When HCHO* on Ir(211) is calculated with rev-vdW-DF2, the shortest bond from adsorbate C to surface Ir is 2.10 Å, the shortest bond from adsorbate O to surface Ir is 1.95 Å, the longest C-H bond length within the adsorbate is 1.11 Å and the C-O bond length within the adsorbate is 1.39 Å.